Calculated properties

| formula | space group | theory | states at the Fermi level [per eV per atom] |
|---|---|---|---|
| V4Mg2O9 | C2/c | r2SCAN+U | 0.14 |
| ZnPt2Sc3 | P-3m1 | DFT (r2SCAN) | 0.57 |
| AgIrMg2 | P4/mmm | DFT (r2SCAN) | 0.28 |
| NiCaSi | P21/c | DFT (r2SCAN) | 0.29 |
| TaMoPt6 | Pmm2 | DFT (r2SCAN) | 0.51 |
| Ti3Te4 | P63/m | r2SCAN+rVV10 | 0.42 |
| FeNi9Al2 | P4/mmm | DFT (r2SCAN) | 0.45 |
| Al2CdAu5 | Immm | DFT (r2SCAN) | 0.30 |
| PtRh9Cr2 | P-1 | DFT (r2SCAN) | 1.02 |
| V2NbTi2B6 | Cmmm | DFT (r2SCAN) | 0.24 |
| DyPtIn | P-62m | DFT (r2SCAN) | 0.80 |
| Ir3Sr2Ge5 | Ibam | DFT (r2SCAN) | 0.37 |
| CaRuIrP2 | I-4m2 | DFT (r2SCAN) | 0.28 |
| La3PdAu2 | Cmmm | DFT (r2SCAN) | 0.81 |
| Co5Y2Ge4 | Fmmm | DFT (r2SCAN) | 0.41 |
| YHf3Al8 | R3m | DFT (r2SCAN) | 0.36 |
| Ba2Zn3 | Cmce | DFT (r2SCAN) | 0.75 |
| Sc2ZrAg | Imm2 | DFT (r2SCAN) | 0.71 |
| FeLaGe3 | Cmmm | DFT (r2SCAN) | 0.37 |
| MnTeI | Pmmn | r2SCAN+rVV10 | 0.50 |
| LiIn | Fd-3m | DFT (r2SCAN) | 0.16 |
| Mg12Sc3Y | P4/mmm | DFT (r2SCAN) | 0.88 |
| NbMoTe4 | C2/m | r2SCAN+rVV10 | 0.40 |
| Sn5AgAs4 | I4/mmm | DFT (r2SCAN) | 0.38 |
| Zn3Pd12W | P4/mmm | DFT (r2SCAN) | 0.67 |
| Zr2Hf3ScN6 | C2/m | DFT (r2SCAN) | 0.28 |
| In2PdSc | Cmcm | DFT (r2SCAN) | 0.41 |
| Al3PtLa2CaGe2 | Amm2 | DFT (r2SCAN) | 0.45 |
| Pd5Ba2Si4 | Cmce | DFT (r2SCAN) | 0.36 |
| Ga3Zn2Ag2 | C2/m | DFT (r2SCAN) | 0.26 |
| Mn8WSc3 | P1 | DFT (r2SCAN) | 0.77 |
| Y3Ga8 | C2/m | DFT (r2SCAN) | 0.23 |